Computed values

formula	space group	theory	magnitude of the spin contribution to the neptunium magnetic moment in the presence of SOC [μB]
KNpO₆Ta	Imma	r2SCAN	0.94